With DD-r2SCAN, we obtain for Mg on Si's site next to interstitial C in 4H-SiC in P63mc (on the quasi-cubic site of Si, net spin 0 μB at charge +2 and 1 μB at charge +1, in a metastable form at charge +1) (remark: the same atoms are lower as another defect) a mass-weighted lattice relaxation ΔQ between the +2 and +1 charge states of 1.34 amu^½ Å and a largest atomic displacement between the +2 and +1 charge states of 0.16 angstrom. Calculations on Sb on Ga's site in zinc-blende GaAs in F-43m (net spin 0 μB at charge +2 and 1 μB at charge +1) with DFT (r2SCAN) yield a mass-weighted lattice relaxation ΔQ between the +2 and +1 charge states of 1.95 amu^½ Å and a largest atomic displacement between the +2 and +1 charge states of 0.09 angstrom. With HISS, we obtain for a substitutional rhodium atom in diamond (C) (spin-polarized, total moment 0 μB at charge state +1 and 1 μB at charge state 0) a mass-weighted lattice relaxation ΔQ between the +1 and 0 charge states of 1.48 amu^½ Å and a largest atomic displacement between the +1 and 0 charge states of 0.14 angstrom. Calculations on an yttrium substitutional on tin in tetragonal rutile SnO₂ (spin-polarized, total moment 1 μB at charge state 0 and 0 μB at charge state -1) with DD-r2SCAN yield a mass-weighted lattice relaxation ΔQ between the 0 and -1 charge states of 3.38 amu^½ Å and a largest atomic displacement between the 0 and -1 charge states of 0.17 angstrom. With DFT (r2SCAN), we obtain for the scandium vacancy in C-type Sc₂O₃ (Sc sublattice position coordinated by 6 O atoms, mean separation 2.12 Å, total spin magnetization 0 μB (charge state -1), 1 μB (charge state -2), metastable state of the -2 defect) (remark: one charge is never the lowest (negative U)) a mass-weighted lattice relaxation ΔQ between the -1 and -2 charge states of 5.02 amu^½ Å and a largest atomic displacement between the -1 and -2 charge states of 0.78 angstrom. With HISS, we obtain for Ge on Si's site next to interstitial C in diamond cubic Si in Fd-3m (net spin 1 μB at charge +1 and 0 μB at charge 0) a mass-weighted lattice relaxation ΔQ between the +1 and 0 charge states of 0.94 amu^½ Å and a largest atomic displacement between the +1 and 0 charge states of 0.08 angstrom. Calculations on a scandium substitutional on lanthanum in hexagonal La₂O₃ in P3̄m1, No. 164 (spin-polarized, total moment 0 μB at charge state 0 and 1 μB at charge state -1) with HISS yield a mass-weighted lattice relaxation ΔQ between the 0 and -1 charge states of 2.77 amu^½ Å and a largest atomic displacement between the 0 and -1 charge states of 0.12 angstrom. Calculations on a magnesium substitutional on titanium in anatase (TiO₂) (spin-polarized, total moment 1 μB at charge state -1 and 0 μB at charge state -2) with hybrid DFT (HSE06) (remark: one charge is never the lowest (negative U)) yield a mass-weighted lattice relaxation ΔQ between the -1 and -2 charge states of 2.63 amu^½ Å and a largest atomic displacement between the -1 and -2 charge states of 0.22 angstrom. With hybrid DFT (HSE06), we obtain for Sn on In's site next to a vacancy of O in bixbyite In2O3 in Ia-3 (on the In site with 6 O neighbours at a mean 2.19 Å, net spin 1 μB at charge +2 and 0 μB at charge +1) (remark: one charge is never the lowest (negative U); the pair isn't bound at some charges) a mass-weighted lattice relaxation ΔQ between the +2 and +1 charge states of 3.36 amu^½ Å and a largest atomic displacement between the +2 and +1 charge states of 0.23 angstrom. With HISS, we obtain for the gallium vacancy next to a hafnium substitutional on gallium in β-Ga₂O₃ (at Ga sites with 4 O neighbors (average 1.84 Å) and 4 O neighbors (average 1.84 Å), spin moment 1 μB in the +1 charge state and 2 μB in the 0 charge state, with the +1 charge state in a metastable structure) (remark: it has rearranged away from the named sites; one charge is never the lowest (negative U); may be a broken-symmetry spin state; its two charges lie on unlike sites) a mass-weighted lattice relaxation ΔQ between the +1 and 0 charge states of 3.10 amu^½ Å and a largest atomic displacement between the +1 and 0 charge states of 0.22 angstrom. Calculations on interstitial O near the interface of Al2O3 on cation-terminated In0.5Ga0.5As(001) (5.8 Å into the amorphous Al2O3 from interface 1, the upper cation-terminated (001) face of In0.5Ga0.5As against Al2O3, bonded to 2 Al + 1 O at charge 0, bonded to 3 Al at charge -2) with hybrid DFT (HSE06) (remark: one site in one model; one charge is only metastable; includes a wider rearrangement of the stack; not converged with the cell's size; this method missed its lab check; includes rebonding) yield a 1D configuration coordinate offset ΔQ, charge states 0/-2 of 17.3 amu^½ Å. Calculations on the hydrogen interstitial next to a calcium substitutional on hafnium in m-HfO₂ (spin-polarized, total moment 0 μB at charge state +1 and 1 μB at charge state 0, not the lowest-energy structure but a metastable one at charge state 0) with hybrid DFT (HSE06) (remark: one charge is never the lowest (negative U)) yield a mass-weighted lattice relaxation ΔQ between the +1 and 0 charge states of 6.85 amu^½ Å and a largest atomic displacement between the +1 and 0 charge states of 1.00 angstrom. Calculations on interstitial hydrogen near the interface between amorphous La₂O₃ and the underlying amorphous SiO₂ (site in a-SiO₂ at 3.5 Å from interface no. 2, bound to 1 O in the +1 state and to 1 Si in the -1 state) with hybrid DFT (HSE06) (remark: one site in one model; a metastable level; not converged with the cell's size; its depth differs with its charge; this method missed its lab check; includes rebonding) yield a 1D configuration coordinate offset ΔQ, charge states 0/-1 of 19.8 amu^½ Å. Calculations on Zn on Ga's site next to a vacancy of Ga in InGaZnO4 in P2/m (with its cations ordered, net spin 0 μB at charge -2 and 1 μB at charge -3, in a metastable form at charge -2) with DD-r2SCAN (remark: one charge is never the lowest (negative U); may be a broken-symmetry spin state; the pair isn't bound at some charges) yield a mass-weighted lattice relaxation ΔQ between the -2 and -3 charge states of 4.52 amu^½ Å and a largest atomic displacement between the -2 and -3 charge states of 0.32 angstrom. Calculations on Mo on Al's site in wurtzite AlN in P63mc (net spin 3 μB at charge 0 and 4 μB at charge -1, in a metastable form at charge 0) with DD-r2SCAN yield a mass-weighted lattice relaxation ΔQ between the 0 and -1 charge states of 1.65 amu^½ Å and a largest atomic displacement between the 0 and -1 charge states of 0.14 angstrom. With DD-r2SCAN, we obtain for Be on Ga's site next to a vacancy of Ga in wurtzite GaN in P63mc (net spin 2 μB at charge 0 and 3 μB at charge -1) (remark: the same atoms are lower as another defect; may be a broken-symmetry spin state; the spin is unsure) a mass-weighted lattice relaxation ΔQ between the 0 and -1 charge states of 1.89 amu^½ Å and a largest atomic displacement between the 0 and -1 charge states of 0.18 angstrom. Calculations on H_i near the SiO₂/Si₀.₇₅Ge₀.₂₅(110) interface, Si₀.₇₅Ge₀.₂₅ strained to Si (site in a-SiO₂ at 1.3 Å from interface no. 1, bound to 1 O in the +1 state and to 1 Si in the -1 state) with hybrid DFT (HSE06) (remark: one site in one model; a metastable level; its rebonding leaves an atom further out short of a bond; this method missed its lab check; includes rebonding) yield a 1D configuration coordinate offset ΔQ, charge states +1/0 of 7.4 amu^½ Å. With HISS, we obtain for Ga on Al's site next to a vacancy of O in alpha-Al2O3 in R-3c (net spin 0 μB at charge +2 and 1 μB at charge +1, in a metastable form at charge +1) (remark: one charge is never the lowest (negative U)) a mass-weighted lattice relaxation ΔQ between the +2 and +1 charge states of 1.96 amu^½ Å and a largest atomic displacement between the +2 and +1 charge states of 0.17 angstrom. With HSE06+D3(BJ), we obtain for a vacant O site near the amorphous SiO₂/monolayer MoS₂ interface (6.5 Å deep in the a-SiO₂ layer measured from interface 2, bonded to 2 Si) (remark: one site in one model; one charge is only metastable; a nearby site is lower; a lower state of another sort isn't counted; not converged with the cell's size; this method missed its lab check; includes rebonding) a 1D configuration coordinate offset ΔQ, charge states +1/0 of 17.1 amu^½ Å. Calculations on the nitrogen vacancy next to an oxygen substitutional on nitrogen in β-Si₃N₄ (3-fold Si-coordinated N site (mean distance 1.73 Å) and 3-fold Si-coordinated N site (mean distance 1.74 Å), total magnetic moment 1 μB for q = +1 and 0 μB for q = 0) with HISS (remark: one charge is never the lowest (negative U)) yield a mass-weighted lattice relaxation ΔQ between the +1 and 0 charge states of 1.71 amu^½ Å and a largest atomic displacement between the +1 and 0 charge states of 0.18 angstrom. With DFT (r2SCAN), we obtain for an osmium substitutional on titanium in tetragonal TiSrO₃ (spin-polarized, total moment 0 μB at charge state +4 and 1 μB at charge state +3) (remark: depends on the cell's size; may include a distortion of the host itself) a mass-weighted lattice relaxation ΔQ between the +4 and +3 charge states of 1.58 amu^½ Å and a largest atomic displacement between the +4 and +3 charge states of 0.06 angstrom. With hybrid DFT (HSE06), we obtain for a boron substitutional on beryllium in wurtzite BeO in P6₃mc, No. 186 (spin-polarized, total moment 0 μB at charge state -3 and 1 μB at charge state -4, not the lowest-energy structure but a metastable one at charge state -4) (remark: the same atoms are lower as another defect; an unsure charge correction) a mass-weighted lattice relaxation ΔQ between the -3 and -4 charge states of 2.83 amu^½ Å and a largest atomic displacement between the -3 and -4 charge states of 0.66 angstrom. With HISS, we obtain for a vacancy of O next to interstitial H in HfZrO4 in Pc (on the O site with 2 Hf + 2 Zr neighbours at a mean 2.19 Å, net spin 1 μB at charge 0 and 0 μB at charge -1, in a metastable form at charge 0) (remark: one charge is never the lowest (negative U)) a mass-weighted lattice relaxation ΔQ between the 0 and -1 charge states of 2.59 amu^½ Å and a largest atomic displacement between the 0 and -1 charge states of 0.73 angstrom. With DD-r2SCAN, we obtain for the boron vacancy in cubic BN (spin-polarized, total moment 2 μB at charge state -1 and 1 μB at charge state -2) a mass-weighted lattice relaxation ΔQ between the -1 and -2 charge states of 0.83 amu^½ Å and a largest atomic displacement between the -1 and -2 charge states of 0.07 angstrom. With hybrid DFT (HSE06), we obtain for Hf on Y's site in cubic Y2O3 in Ia-3 (on the Y site with 6 O neighbours at a mean 2.28 Å, net spin 1 μB at charge 0 and 0 μB at charge -1, in a metastable form at charge 0) a mass-weighted lattice relaxation ΔQ between the 0 and -1 charge states of 4.64 amu^½ Å and a largest atomic displacement between the 0 and -1 charge states of 0.35 angstrom. Calculations on a magnesium substitutional on germanium in α-quartz GeO₂ (spin-polarized, total moment 0 μB at charge state 0 and 1 μB at charge state -1, not the lowest-energy structure but a metastable one at charge state 0) with DD-r2SCAN (remark: it has rearranged away from the named sites) yield a mass-weighted lattice relaxation ΔQ between the 0 and -1 charge states of 12.29 amu^½ Å and a largest atomic displacement between the 0 and -1 charge states of 0.91 angstrom. With hybrid DFT (HSE06), we obtain for interstitial oxygen near the interface between amorphous Al₂O₃ and bixbyite In₂O₃(001) (0.0 Å into the amorphous Al2O3 from interface 2, bonded to 2 Al + 1 O at charge +2, bonded to 4 In at charge -2) (remark: one site in one model; one charge is only metastable; the defect moves or rebonds away from this site; this method missed its lab check; includes rebonding) a 1D configuration coordinate offset ΔQ, charge states 0/-2 of 15.7 amu^½ Å. Calculations on a palladium substitutional on gallium in CuAu-type GaInAs₂ (spin-polarized, total moment 0 μB at charge state +1 and 1 μB at charge state 0) with HISS yield a mass-weighted lattice relaxation ΔQ between the +1 and 0 charge states of 1.40 amu^½ Å and a largest atomic displacement between the +1 and 0 charge states of 0.05 angstrom. Calculations on oxygen interstitial near the interface between orthorhombic Hf₀.₅Zr₀.₅O₂(100) and amorphous SiO₂ (0.5 Å inward from interface 2 in amorphous SiO₂, bonded to 1 O + 1 Zr at q = 0 and to 1 Hf + 1 Si + 1 Zr at q = -2) with hybrid DFT (HSE06) (remark: one site in one model; this method missed its lab check; includes rebonding) yield a 1D configuration coordinate offset ΔQ, charge states 0/-2 of 10.5 amu^½ Å. Calculations on a technetium substitutional on silicon in low quartz (SiO₂) (spin-polarized, total moment 1 μB at charge state +2 and 2 μB at charge state +1) with DD-r2SCAN yield a mass-weighted lattice relaxation ΔQ between the +2 and +1 charge states of 2.26 amu^½ Å and a largest atomic displacement between the +2 and +1 charge states of 0.26 angstrom. Calculations on a substitutional tin atom next to a substitutional sulfur atom in Ge-I (spin-polarized, total moment 1 μB at charge state +1 and 0 μB at charge state 0) with DFT (r2SCAN) (remark: it has rearranged away from the named sites) yield a mass-weighted lattice relaxation ΔQ between the +1 and 0 charge states of 8.42 amu^½ Å and a largest atomic displacement between the +1 and 0 charge states of 1.15 angstrom. With hybrid DFT (HSE06), we obtain for O_i near the SiO₂/Si₀.₅Ge₀.₅(001) interface, Si₀.₅Ge₀.₅ strained to Si (depth of 2.4 Å in amorphous SiO₂ from interface 1, 2 Si neighbor(s) in charge state 0, 2 Si neighbor(s) in charge state -2) (remark: one site in one model; one charge is only metastable; the defect moves or rebonds away from this site; its depth differs with its charge; this method missed its lab check; includes rebonding) a 1D configuration coordinate offset ΔQ, charge states 0/-1 of 13.5 amu^½ Å.